W solute at the (21$\bar{3}$1) twin boundary in hexagonal close-packed Ru, substituting for Ru 2.2 Å from the boundary plane, one solute atom per 0.93 nm² by DFT-r2SCAN (remark: this method missed its lab check) -> segregation energy from a substitutional site in bulk Ru (negative if bound) -0.17 eV
Zn at the coincidence interface of Ru(0001) with Si-terminated 3C-SiC(111), substituting for Ru 1.2 Å from the interface plane, one solute atom per 0.76 nm², matched at 4:3 surface cells, rotated by 30°, SiC strained by 1.4% and 1.4% by DFT-r2SCAN (remark: not checked against measurements; an idealized interface, with no sites tried inside the SiC) -> segregation energy from a substitutional site in bulk Ru (negative if bound) -0.63 eV
Zn dopant at the coincident-lattice interphase boundary between Ru(0001) and body-centred cubic Ta(110), one solute atom per 0.76 nm², matched at 6:5 surface cells, rotated by 19.5°, Ta strained by 0.2% and -1.8% by RPBE (remark: not checked against measurements; an idealized interface, with no sites tried inside the Ta) -> segregation energy from a substitutional site in bulk Ru (negative if bound) (most stable site) -0.36 eV
Cu at the coincidence boundary between Ru (0001) and WC-prototype TaN (0001) terminated by Ta, substituting on the most compressed Ru site, one solute atom per 1.01 nm², matched at 16:13 surface cells, rotated by 13.9°, TaN strained by 2.2% and 2.2% by DFT-r2SCAN (remark: not checked against measurements; an idealized interface, with no sites tried inside the TaN) -> segregation energy from a substitutional site in bulk Ru (negative if bound) -0.20 eV
Al at the coincidence interface of Ru(0001) with Al-terminated α-Al2O3(0001), one solute atom per 0.76 nm², matched at 3:1 surface cells, rotated by 30°, Al2O3 strained by -1.6% and -1.6% by DFT-PBEsol (remark: not checked against measurements; an idealized interface, with no sites tried inside the Al2O3; the cell's two interfaces act on each other across the thin layer) -> segregation energy from a substitutional site in bulk Ru (negative if bound) (most stable site) -0.77 eV
Al at the Ru(0001)/β-Si$_3$N$_4$(0001) coincidence interface, substituting on the most open Ru site, one solute atom per 1.58 nm², matched at 25:3 surface cells, rotated by 30°, Si3N4 strained by 2.6% and 2.6% by DFT-r2SCAN (remark: not checked against measurements; an idealized interface, with no sites tried inside the Si3N4) -> segregation energy from a substitutional site in bulk Ru (negative if bound) -0.71 eV